{"compound": "CaWO4", "space_group": "I41/amd", "system": "(100) surface, 7.4 Å film", "method": "DFT (r2SCAN)", "E_vac − E_VBM [eV]": 7.88}
{"compound": "Al2PAs", "space_group": "I-42d", "system": "(110) surface, 9.8 Å film", "method": "DFT (r2SCAN)", "E_vac − E_VBM [eV]": 5.78}